crystal  case  functional  remark  log10 of the equilibrium fractional coverage by the intact molecule, ignoring reactions (250 °C)
amorphous Al2O3 with 7.2 OH/nm²  Mo(CO)6 adsorbed on a full inhibitor layer of methanesulfonic acid (bound by MeSO3H + OH* → CH3SO3* + H2O; 3.6 per nm²), less one molecule per cell,, 1.11 nm² cell, gas at 10 Pa  transition-state theory on ωB97M-V//r2SCAN+rVV10  not checked against measurements; one patch of a glass that a learned potential made; the slab has a lower form; with estimated vibrations  -5.3